Computed values

vdW-DF2 gives BuSH adsorbed on bare θ-TaN(0001), ending in Ta (coverage 1.12 per nm², intact) (remark: the surface is metastable, as it has a lower form; at best metastable, as a reacted form is lower in r2SCAN+rVV10) a shortest S(adsorbate)-Ta(surface) bond length of 2.54 Å.